Simulation summary

(101) surface of α-cristobalite SiO2 with 4.9 Q³ silanols per nm², reaction O-NbF4* + H2O → O-NbF3(OH)* + HF (co-reactant's ligand exchange; following O-H* + NbF5 → O-NbF4* + HF; the grafted Nb is bonded to one O and one OH of the surface), A_cell = 1.63 nm²
functional: HSE06-D3(BJ)//r2SCAN+rVV10 with a ωB97M-V cluster correction
remark: r2SCAN+rVV10 missed its lab check on barriers
transition-state energy above the adsorbed reactants: 0.89 eV
ΔETS (vs. separated reactants): 0.03 eV
transition-state energy relative to the adsorbed products: 0.03 eV
overall barrier for reaction and desorption, taken as the largest uphill energy difference from any earlier to any later state: 1.29 eV

TaSi2 (P6222), H trapped at a vacancy of Si
functional: r2SCAN
remark: not checked against measurements
log10 of the vacancy concentration per host atom required to trap 50% of the H at 100 °C: -14.0
log10 of the vacancy concentration per host atom required to trap 50% of the H at 400 °C: -8.1
log10 of the vacancy concentration per host atom required to trap 50% of the H at 800 °C: -5.3

gas-phase proton-transfer reaction WO2Cl2 + H2O2 → WO2(OOH)Cl + HCl
functional: transition-state theory with Eckart tunneling on ωB97M-V//ωB97X-D3(BJ)
remark: this method missed its lab check on rates
log10 of the per-collision reaction probability at 100 °C in the high-pressure limit: -10.9
log10 of the per-collision reaction probability at 200 °C in the high-pressure limit: -9.8
log10 of the per-collision reaction probability at 300 °C in the high-pressure limit: -9.0
log10 of the per-collision reaction probability at 400 °C in the high-pressure limit: -8.4

diamond cubic Si, gold-germanium pair (Au_{Si}–Ge_{Si}), charge +1, spin 1, about Cs symmetry, nucleus: Si with 4 Si at 2.35 to 2.36 Å, 5.94 Å from the atom with the most spin, mean of 4 alike
functional: DD-PBE0 on HSE06 geometries
remark: the ground state is unsure
Voronoi spin population of the atom: 0.032 electrons

hydroxylated α-Al2O3(1-102), with 4.1 terminal OH and 4.1 bridging OH per nm², after replacing 5.8 OH per nm² by F, removal of one surface atom as AlF3(g), 1.22 nm² slab cell
functional: RPBE//r2SCAN+rVV10
remark: not checked against measurements; a rebuilt layer, which a real surface needn't reach; an upper bound; the starting surface has a lower form
ΔE_rem (minimum over sites found, any ligands supplied by the surface): 3.72 eV

zinc-blende GaAs, nitrogen-sulfur pair (N_{As}–S_{As}), charge 0, spin 1/2, about Cs symmetry, nucleus: S with 4 Ga at 2.42 to 2.72 Å, part of the defect, 2.72 Å from the atom with the most spin
functional: DD-PBE0 on HSE06 geometries
remark: this charge is never the stable one; probably depends on the cell's size; the isotropic part lacks core polarization
isotropic component of the sulfur-33 hyperfine interaction: 62.9 MHz
³³S anisotropic hf interaction constant b (A_parallel = a_iso + 2b): 2.21 MHz

amorphous In-Ga-Zn oxide (In:Ga:Zn = 5:1:3), O atom (neighbours Zn at 1.90 Å (which has 4 O), Zn at 1.94 Å (4 O), Zn at 1.95 Å (4 O), In at 2.64 Å (6 O)), defect-free, quenched sample 6, 1 eV broadening, energy scale calibrated to ZnO's measured peak
functional: LAK with a full core hole on r2SCAN geometries
remark: not checked against measurements; a learned potential made the glass
X-ray absorption cross-section σ at O K-edge peak 1 of 4: 1.12 Mb
σ_peak (O K-edge, 2nd of 4 peaks): 0.83 Mb
O K-edge XANES peak cross-section (peak 3 of 4): 0.43 Mb
peak absorption cross section σ_peak at the oxygen K edge (4th peak out of 4): 0.42 Mb

Mn_1 on clean InP(110)
functional: rev-vdW-DF2
remark: the same calculation in r2SCAN+rVV10 missed its lab check on metal adatoms; the adatom is metastable, as it's lower once it enters or rearranges the surface
adatom binding energy relative to the free atom (negative = bound): -2.366 eV